Computed values

crystal & symmetry & system & functional & remark & result \\
\hline
clean Pt(111) & - & reaction Hf(OtBu)4 → C16H35HfO4* + H* (by C-H scission; Hf(OtBu)4 = tetrakis(tert-butoxo)hafnium), 1.67 nm² surface unit cell & RPBE//r2SCAN+rVV10 & not checked against measurements; its electronic state is in doubt & ΔE_r for forming the adsorbed products from the non-interacting reactants 2.37 eV \\
single Ir atom on bicrystalline freestanding monolayer h-BN, 21.8° tilt boundary, 5-7 ring structure with N-N bonds & - & - & r2SCAN+rVV10 & this method missed its lab check; the highest hop lies on one face, not in the crossing & ΔE_TS for atom permeation, referenced to the gas-phase atom -0.16 eV; energy relative to bulk Ir at the transition state for passing through 7.43 eV; saddle-point energy for permeation through the sheet, relative to an adatom on the pristine sheet 0.91 eV \\
clean Ru(0001) & - & C atom (bonded to 2 H and 2 C, and to Ru of the surface) of intact adsorbed 3-hexyne, at a coverage of 0.99/nm² & r2SCAN ΔSCF on r2SCAN+rVV10 geometries & not checked against measurements & core-level C 1s binding-energy shift (relative to C bonded to 2 H and 2 C in gaseous hexyne, after adding the adsorbate-free surface's work function) -1.39 eV; initial-state part of the C 1s shift (relative to C bonded to 2 H and 2 C in gaseous hexyne, after adding the adsorbate-free surface's work function) 1.52 eV; final-state (screening) part of the C 1s shift (relative to C bonded to 2 H and 2 C in gaseous hexyne, after adding the adsorbate-free surface's work function) -2.91 eV \\
Ta(HCl)(NH)Cl adsorbed on the N termination of epsilon-TaN(10-11) & - & - & RPBE//rev-vdW-DF2 & the same calculation in rev-vdW-DF2 missed its lab check; some starts fell apart, so it may be short-lived & E_f (vs. Ta(s), HCl(g), NH3(g), H2(g)) -2.58 eV \\
Ti-substituted Hf0.5Zr0.5O2 (monoclinic, P21/c) with a Ti cation fraction of 12.5% & - & 0% biaxial strain relative to the polar phase's (001) plane, lowest-energy orientation for this phase, one Hf14Zr14Ti4O64 SQS cell & r2SCAN+rVV10 & - & effective CN of Ti 6.0; mean interatomic distance from Ti to its bonded neighbors 2.019 Å; effective CN of Hf 6.8; mean interatomic distance from Hf to its bonded neighbors 2.125 Å; effective CN of Zr 6.7; mean interatomic distance from Zr to its bonded neighbors 2.135 Å \\
first intermediate in the aqueous cleavage of the Si-Si bond of SiH2(OH)-SiH3 (a cluster model of silicon) by HF2⁻ & - & 3 further explicit waters, etchant at 1 mol/L, associative path; at this point: adduct & B3LYP-D4/C-PCM & - & length of the Si–Si bond to the leaving group 2.358 Å; new Si–F bond length 1.783 Å; ∠(new bond, bond to LG) 88 degrees \\
bare Mo(110) & - & bis(ethylbenzene)molybdenum adsorbed on a full inhibitor layer of acetylacetone (enol) (bound by Hacac → C5H7O2* + ½ H2; 3.3 per nm²), 1.54 nm² cell & rev-vdW-DF2//r2SCAN+rVV10 & not checked against measurements & E_ads of the molecule (negative = bound) -0.64 eV \\
SiHClI⁺ formation from gas-phase SiHCl2I (e⁻ + SiHCl2I → SiHClI⁺ + Cl + 2e⁻) & - & - & r2SCAN-D4//ωB97X-D3(BJ) & not checked against measurements & thermodynamic threshold energy at 0 K 12.15 eV \\
gas-phase dissociative electron attachment e⁻ + InH(OiPr) → InH⁻ + OiPr & - & - & PBE0-D3(BJ)//ωB97X-D3(BJ) & not checked against measurements & thermodynamic threshold energy at 0 K 1.47 eV \\
hydroxylated α-Al2O3(0001), with 15.3 bridging OH per nm² & - & F atom (bonded to Nb; accepting an H bond from O; one of 5 alike) of intact adsorbed NbF5, coverage 0.73 per nm² & r2SCAN on r2SCAN+rVV10 geometries & a bond of the surface opens; less sure, as electrons probably drifted into a level that the hole pulls down & F Bader charge (core-hole state, incl. hole charge) 0.03 e; screening electrons gained by the adsorbate with the core hole (Bader count, which overstates charge transfer) 0.17 \\
clean (100)-oriented TiN surface & - & MoCl5 adsorbed on a full inhibitor layer of 3-hexyne (bound by hexyne → C6H9* + ½ H2; 2.8 per nm²), 1.78 nm² surface unit cell & rev-vdW-DF2//r2SCAN+rVV10 & not checked against measurements & E_ads of the molecule (negative = bound) -1.98 eV \\
amorphous oxide with a metal composition of In:Ga:Zn = 5:1:6 & - & In atom (neighbours O at 2.12, 2.15, 2.17 and 2.26 Å; H at 1.85 Å; nearest metal Zn at 3.14 Å; 1.85 Å from the defect) at an O vacancy holding two H (charge 0; as two H on metals; the missing O was bonded to 1 In, 1 Ga and 1 Zn; nearest metals Zn at 1.9 Å, Ga at 1.9 Å, In at 2.3 Å, Zn at 3.4 Å and Zn at 3.5 Å) & DFT (r2SCAN) & not checked against measurements; a learned potential made the glass; with the core hole its sign may differ & In 1s binding energy shift in the initial-state approximation, relative to the In mean in the pristine film 0.38 eV; initial-state ΔBE(In 1s) vs. the same atom without the defect 0.02 eV \\
Mo(OH)N* → MoN* + OH* on the Mo/N-terminated β-Mo2N(001) surface & - & - & harmonic transition-state theory on r2SCAN+rVV10//rev-vdW-DF2 & the same calculation in rev-vdW-DF2 missed its lab check on barriers & log10(k_1/s⁻¹), forward step, T = 200 °C -2.2; log10(k_1/s⁻¹), forward step, T = 300 °C 0.4; log10(k_1/s⁻¹), forward step, T = 400 °C 2.2; log10 of the site-normalized backward rate constant in s⁻¹ at unit coverages, 300 °C 9.8 \\
isolated system of one neutral beryllium atom and one neutral lead atom & - & lowest potential curve found, separated-atom asymptote set to zero & scalar-relativistic MP2 & not checked against measurements; lacks spin-orbit coupling, which matters here; less sure, as one determinant describes the pair poorly & interatomic potential at 2.2 Å -0.632 eV \\
Hf0.5Zr0.5O2, tetragonal, S.G. P42/nmc, 3.12% of cation sites occupied by Te & - & relaxed lattice parameters and positions (zero stress), one Zr16Hf15TeO64 SQS, no configurational averaging & DFT (LDA) & not checked against measurements & short lattice constant of the pseudocubic cell 5.026 Å; b_pc (a_pc ≤ b_pc ≤ c_pc) 5.027 Å; longest pseudocubic lattice parameter 5.113 Å \\
β-Ga2O3 & C2/m & interstitial Fe, in the lowest form on its migration path & DFT (r2SCAN) & a rival form or path lies close; not checked against measurements & ΔV_rel (q = +3, E_F = E_V) 16.4 Å3; ΔV_rel (q = +3, E_F = E_C) 38.0 Å3 \\
Si4O5N2 (amorphous) & - & one H2 molecule, lowest-energy solute site in one amorphous cell, centred 2.76 Å from the nearest atom of the solute-free host, minimum solute–host separation r(H–O) = 2.45 Å & PBE0-D3(BJ) on r2SCAN+rVV10 geometries & not checked against measurements; a learned potential made the glass & incorporation energy relative to the isolated gas species (negative if bound) -0.14 eV \\
Si(100)-(2×1):H with one H per dimer atom & - & reaction Si-H* + Si(nPr)(OMe)3 → Si-OMe* + SiH(nPr)(OMe)2 (Si(nPr)(OMe)3 = trimethoxy(propyl)silane), 1.18 nm² surface unit cell & optB88-vdW//r2SCAN+rVV10 & r2SCAN+rVV10 missed its lab check on barriers & E_a from the adsorbed state 1.32 eV; transition-state energy referenced to the reactants at infinite separation 0.61 eV \\
reaction Ir(cyclo[CCH2CH2CHCHCH2CH2CH])* → Ir* + cyclo[CCH2CH2CHCHCH2CH2CH]* on Ir(111) precovered with 3.9 C per nm² & - & 1.03 nm² surface supercell & harmonic transition-state theory on rev-vdW-DF2 & this method missed its lab check on clean surfaces' barriers; the layer rearranges into a higher form than its reference, and a lower one may exist; the search may have missed a lower arrangement of the layer; a lower path may have been missed; DFT didn't follow the whole path & log10(k_1/s⁻¹), forward step, T = 200 °C -9.9; log10(k_1/s⁻¹), forward step, T = 300 °C -6.0; log10(k_1/s⁻¹), forward step, T = 400 °C -3.2; log10 of the site-normalized backward rate constant in s⁻¹ at unit coverages, 300 °C 7.6 \\
rutile TiO2 & - & (111) film at 0% biaxial strain, space group P42/mnm & r2SCAN+rVV10 & not checked against measurements & deformation energy vs. the unstressed lattice 0.0 meV per formula unit; average in-plane stress (tensile positive) 0.0 GPa \\
gas-phase dissociative electron attachment e⁻ + InBr3(SMe2) → InBr2(SMe2) + Br⁻ & - & - & ωB97M-V//ωB97X-D3(BJ) & not checked against measurements & thermodynamic threshold energy at 0 K 0.14 eV \\
amorphous In-Ga-Zn oxide (In:Ga:Zn = 1:3:6) & - & O atom (bonded to 2 Ga and 2 Zn; 2.50 Å from the defect) at an O vacancy holding one H (charge -1; as H on metal; the missing O was bonded to 2 Ga and 2 Zn; nearest metals Ga at 1.8 Å, Ga at 2.2 Å, Zn at 2.4 Å, Zn at 2.6 Å and Zn at 2.9 Å) & LAK on r2SCAN geometries & such values missed their lab check; a learned potential made the glass; metals trap two of the electrons, and in HSE06 such forms are almost never as stable as charge +1 & nuclear quadrupole coupling constant C_Q of ¹⁷O 2.31 MHz \\
CC(O)CHC(C)O(ads) → CHC(C)O(ads) + CCO(ads) on Rh(211) & - & - & r2SCAN+rVV10//rev-vdW-DF2 & not checked against measurements; the slab's lower magnetic state isn't used & reaction energy E_rxn, non-interacting separate adsorbates 0.20 eV \\
hydroxylated rutile SnO2(110), with 4.7 terminal OH and 4.7 bridging OH per nm² & - & band of the Sn-O stretch of OH bonded to Sn (mixed with the torsion of OH bonded to Sn; 6 modes per cell), 1.3 nm² supercell & rev-vdW-DF2 & not checked against measurements & IR band intensity per simulation cell (electric field along the surface normal) 110 km/mol \\
isolated system of one neutral nitrogen atom and one neutral palladium atom & - & lowest-energy state found, separate α and β spatial orbitals & scalar-relativistic r2SCAN & - & S² expectation value at an internuclear distance of 0.15 Å 1.02; S² expectation value at an internuclear distance of 0.2 Å 3.75; S² expectation value at an internuclear distance of 0.25 Å 3.75; S² expectation value at an internuclear distance of 0.3 Å 3.75; S² expectation value at an internuclear distance of 0.35 Å 3.75; S² expectation value at an internuclear distance of 0.4 Å 3.76 \\
NiCl2(10-14) & - & reaction Ni(OiPr)* + Cl* → Ni vacancy + NiCl(OiPr)(g) at a top Ni atom (originally bonded to 5 Cl), 1.44 nm² cell & ωB97M-V//r2SCAN+rVV10 & not checked against measurements & desorption energy of the etching product 3.73 eV \\
the reaction SiHCl* → SiCl* + H* on Si-terminated tetragonal MoSi2(112) & - & - & optB88-vdW//rev-vdW-DF2 & the same calculation in rev-vdW-DF2 missed its lab check; the barrier may be too low, as DFT didn't follow the whole path & activation barrier relative to the adsorbed reactant 0.65 eV \\
180° domain wall parallel to (10-10) in Al0.667Mg0.167Si0.167N (wurtzite, P6_3mc) & - & IDB* zigzag wall, one random alloy configuration, 216-site supercell & PBEsol on r2SCAN+rVV10 geometries & not checked against measurements & domain-wall energy 218 mJ/m²; mean DW migration barrier, planar wall, per step 547 mJ/m² \\
isolated system of one neutral chlorine atom and one neutral argon atom & - & lowest-energy electronic solution found, head-on encounter, energy as E_CM & scalar-relativistic r2SCAN & not checked against measurements & distance of closest approach at 1 eV 2.171 Å; distance of closest approach at 3 eV 1.904 Å; distance of closest approach at 10 eV 1.572 Å; distance of closest approach at 30 eV 1.252 Å; distance of closest approach at 100 eV 0.966 Å; distance of closest approach at 300 eV 0.700 Å \\
gas-phase reaction SeH(SiH3) → Se + SiH4 & - & - & PBE0-D3(BJ) & not checked against measurements & enthalpy change of the reaction at 298 K 258.5 kJ/mol; entropy of reaction at 298 K and 1 bar 95 J/(mol K) \\
an O vacancy near the interface of amorphous Al2O3 on ZnO(11-20) & - & 5.5 Å into the ZnO from interface 1, total charge +1, reaction: H in the O vacancy → the vacancy + H on a nearby anion & HSE06 + transition-state theory with a kT/h prefactor & one path at one site in one model; the products have a lower arrangement; not checked against measurements & log10(k_rev/s⁻¹) with zero-point energy correction at 125 °C 1.1; log10(k_rev/s⁻¹) with zero-point energy correction at 400 °C 6.2 \\
reaction CH3Cl(g) + e⁻ → CH3⁺(g) + Cl⁻(g) + e⁻ & - & - & r2SCAN-D4//ωB97X-D3(BJ) & not checked against measurements & thermodynamic threshold energy at 0 K 9.97 eV \\